{"formula": "GaN", "case": "defect pair of aluminum replacing gallium and an interstitial fluorine atom, charge 0, spin 1/2, about Cs symmetry, nucleus: Ga with 4 N at 1.88 to 1.95 Å, 1.88 Å from the atom with the most spin", "xc": "PBEsol on HSE06 geometries", "remark": "this charge is never the stable one; the isotropic part lacks core polarization", "⁶⁹Ga isotropic hyperfine coupling [MHz]": -89.5, "anisotropic part (A∥ − a_iso)/2 of the ⁶⁹Ga hyperfine interaction [MHz]": 1.41}